crystal & symmetry & method & result \\
\hline
RhPt3 & Cmmm & r2SCAN meta-GGA & C_abs/V of a small sphere in water (400–700 nm) 9.5 μm²/μm³; C_abs/V of a small sphere in water (700–1350 nm) 1.8 μm²/μm³ \\
Li6NBrCl2 & C2/m & r2SCAN meta-GGA & DOS effective mass m_d* of the conduction band 0.44 mₑ; effective density of states in the conduction band at 300 K 7.3e+18 cm^-3; energy offset of the second conduction band from the first 0.38 eV; hole effective mass 6.0 mₑ; hole DOS effective mass 14 mₑ; VB effective density of states at 300 K 1.3e+21 cm^-3 \\
NaTa2Te4 & C2/m & r²SCAN+rVV10 & bare Drude plasma energy 1.95 eV; lowest unscreened intraband plasma energy over electric-field directions 1.49 eV; lowest plasmon frequency 17.84 eV; absorptance averaged over the solar spectrum in the opaque limit 65 %; luminous transmittance of a 10 nm thick film 51 %; hyperbolic spectral bandwidth Δ(ħω) 0.00 eV \\
Si19Te8 & R3c & r²SCAN + spin-orbit coupling & spin-splitting energy ΔE (VB) 15 meV; linear-in-k valence-band spin-splitting parameter 0.20 eV Å; conduction-band spin splitting 0.00 meV; spin-splitting coefficient α for conduction electrons 0.12 eV Å \\
C8H18BBr2NO2 & P-1 & r²SCAN+rVV10 & ΔE(VB1–VB2) 0.05 eV \\
Rh2Ir & Immm & r2SCAN meta-GGA & Rh 4d electron count per atom (filled states) 8.1; band center ε_4d − E_F of occupied Rh states -3.29 eV; Ir 5d electron count per atom (filled states) 7.8; band center ε_5d − E_F of occupied Ir states -3.77 eV \\
GaTi4Se4S4 & F-43m & r2SCAN meta-GGA & Ga 4s electron count per atom (filled states) 1.0; gallium 4s band centre (filled states only, valence band top at zero) -8.11 eV; Ga 4p electron count per atom (filled states) 1.7; Ti 3d electron count per atom (filled states) 2.7; titanium 3d band centre (filled states only, valence band top at zero) -2.81 eV; Se 4p electron count per atom (filled states) 4.6 \\
BaCuSe2 & P4/nmm & r²SCAN+rVV10 & E_f -1.32 eV/atom \\